Calculated properties

Compound  Space group  Case  Theory  Remark  Transition level above valence band (-3/-4) [eV]  Transition level below conduction band (-3/-4) [eV]
ZrO2  #29  Cl interstitial  DD-RSH-CAM  a lower state may be missing; a charge may not be stable; the carriers may be the host's own; this method missed its lab check  5.96  0.52